Ag4CoIr3Te8 (R-3m) by PBEsol → atomic volume 26.3 Å³/atom